Calculated properties

According to r2SCAN+rVV10, the silver neptunium bromide Ag3NpBr8 (space group R-3m, No. 166) has a saturation magnetisation μ_0M_s of 0.067 T and a spin polarisation at the Fermi level of 96 %.
According to r2SCAN, intermetallic FeRuIr4 (space group Pmmm, No. 47) has a saturation magnetisation μ_0M_s of 0.38 T and a spin polarisation at the Fermi level of -5 %.
According to r2SCAN, Co3Ir2 (space group R-3m) has a saturation magnetisation μ_0M_s of 1.28 T and a spin polarisation at the Fermi level of -62 %.
According to r2SCAN, Tl2ScNb6Cl18 (space group R-3) has a saturation magnetisation μ_0M_s of 0.018 T.
At the r2SCAN+rVV10 level, C4H6Cl2CuN2O2 (space group Pc) shows a saturation magnetisation μ_0M_s of 0.065 T.
According to r2SCAN+U, the rubidium silver plutonium chloride RbAgPuCl5 (space group C2/c, No. 15) has a saturation magnetisation μ_0M_s of 0.22 T.
At the r2SCAN level, the nickel arsenide Ni5As (space group C2/m, No. 12) shows a saturation magnetisation μ_0M_s of 0.33 T and a spin polarisation at the Fermi level of -53 %.
At the r2SCAN level, the cobalt arsenide Co7As4 (space group Amm2, No. 38) shows a saturation magnetisation μ_0M_s of 0.039 T and a spin polarisation at the Fermi level of -3 %.